DFT results

Q: What does DFT (PBEsol) give for Ba2Zn3Si (space group P-6m2, no. 187)?
A: The average volume per atom is 26 Å3/atom.

Q: What does HISS give for CoAsO4 (space group C2/m) (+2.4% biaxial strain in the (100) plane)?
A: The calculated band gap E_g is 5.1 eV.

Task: estimate the r2SCAN meta-GGA result for trigonal dititanium carbide (space group R-3m, no. 166) (remark: without LO-TO splitting).
Answer: ω_max(Γ) 639 cm-1

Task: estimate the DFT (PBEsol) result for WRh3 (space group Pm-3m, no. 221).
Answer: electronic DOS in a window of about ±0.2 eV centered on the Fermi energy 0.721 states/eV per atom, average Fermi velocity 3.910 10⁵ m/s, arithmetic mean of the Voigt and Reuss shear moduli 176.6 GPa, Young's modulus (Voigt–Reuss–Hill average) 447.2 GPa, elastic tensor component C11 502.9 GPa and elastic tensor component C12 227.5 GPa

Task: estimate the RS-DDH result for Zn4InGaO7 (space group P63/mmc, no. 194).
Answer: calculated band gap E_g 3.4 eV
Measurements on Zn4InGaO7 (amorphous) find an optical gap of 2.85 eV (298 K, nominal target composition, film Zn content differs, Tauc plot).

Task: estimate the DFT-LDA result for CdI2-type tin(IV) selenide (+1.5% equibiaxial strain in (0001)).
Answer: calculated band gap E_g 0.4 eV
Experiment gives SnSe2 (P-3m1) a band gap of 1.0 eV (n-type).

Task: estimate the SevenNet-l3i5 (machine-learned potential) result for ScPdCuGe2 (space group I-4m2, no. 119) (-2.4% equibiaxial strain in (001)) (remark: without LO-TO splitting).
Answer: ω_max(Γ) 303 cm-1

Task: estimate the DFT (PBEsol) result for IrNi2GaB (space group P4/mmm, no. 123).
Answer: elastic tensor component C33 504.0 GPa, elastic tensor component C44 16.17 GPa, free-carrier plasma energy averaged over all directions 4.146 eV, ħω_p,ab 4.301 eV, c-axis unscreened plasma energy 3.819 eV and product of resistivity and electron mean free path, averaged over directions 11.51 10⁻¹⁶ Ω m²

Task: estimate the PET-MAD-S 1.6 (machine-learned potential) result for Sr2PtPd3 (space group R-3m, no. 166) (-0.8% equibiaxial strain in (10-10)).
Answer: frequency of the lowest Γ-point optical mode (negative values denote imaginary frequencies) 79.25 cm-1

Task: estimate the HSE06 hybrid DFT result for La2GaCu3O6 (space group C2/m).
Answer: heat of formation -2.0 eV atom⁻¹

Task: estimate the r2SCAN meta-GGA result for ordered Mg0.25Cd0.75S0.5Se0.5 (space group R3m, no. 160).
Answer: frequency of the lowest Γ-point optical mode (negative values denote imaginary frequencies) 29.05 cm-1, ε_∞ (isotropic average) 5.447 and direction-averaged n(0) 2.334

Q: What does DFT (PBEsol) give for Ag2CuMg (space group Pmm2, no. 25)?
A: The electronic DOS in a window of about ±0.2 eV centered on the Fermi energy is 0.282 states/eV per atom, the average Fermi velocity is 10.40 10⁵ m/s, the arithmetic mean of the Voigt and Reuss shear moduli is 25.04 GPa, the Young's modulus (Voigt–Reuss–Hill average) is 69.14 GPa, the free-carrier plasma energy averaged over all directions is 7.912 eV and the product of resistivity and electron mean free path, averaged over directions is 9.199 10⁻¹⁶ Ω m².

Task: estimate the PET-MAD-S 1.6 (machine-learned potential) result for Ta2Ir (space group I4/mmm, no. 139) (at the lattice parameters of Zr2Ir) (remark: without LO-TO splitting).
Answer: ω_max(Γ) 148 cm-1

Q: What does HSE06 hybrid DFT give for Ca4Au4BiSb3 (space group P-43m) (remark: without LO-TO splitting)?
A: The ω_max(Γ) is 203 cm-1.

Q: What does DFT (PBEsol) give for Au2SbSe (space group Cm, no. 8)?
A: The unit-cell parameter a is 6.810 Å, the cell length b is 3.941 Å, the c-axis length is 6.752 Å, the crystal density is 11.58 g/cm³, the mean nearest-neighbour distance is 2.682 Å and the mean separation ⟨d⟩ between selenium and its 3 closest neighbors is 2.650 Å.

Task: estimate the DFT (PBEsol) result for Ba2LaRuO6 (space group P-1) (at 4 GPa) (remark: not the ground state; without LO-TO splitting).
Answer: ω_max(Γ) 754 cm-1

Q: What does DFT (PBEsol) give for Fr2NbSeCl5 (space group I4mm, no. 107)?
A: The ε_s is 7.

Q: What does MACE-MPA-0 (machine-learned potential) give for Si5C (space group P3m1)?
A: The average volume per atom is 17 Å3/atom.

Q: What does HSE06 hybrid DFT give for CaPtMnSi2 (space group I-4m2, no. 119)?
A: The K_0 is 103 GPa.

Q: What does N12 give for Hf2ZnGa (space group Amm2, no. 38)?
A: The average volume per atom is 18 Å3/atom.

Task: estimate the DFT (PBEsol) result for Cs2BaZn2Se4 (space group C2/m, no. 12).
Answer: ε_∞ (isotropic average) 5.168 and direction-averaged n(0) 2.273

Task: estimate the DFT-LDA result for niobium disilicide (space group Cmcm, no. 63) (+1.2% equibiaxial strain in (001)).
Answer: electronic DOS in a window of about ±0.2 eV centered on the Fermi energy 0.431 states/eV per atom

Q: What does DFT (PBEsol) give for LaZnGa3 (space group I-4m2, no. 119)?
A: The K_0 is 80 GPa.

Task: estimate the vdW-DF-cx result for SiSe2 (space group P-3m1).
Answer: frequency of the lowest Γ-point optical mode (negative values denote imaginary frequencies) 129.0 cm-1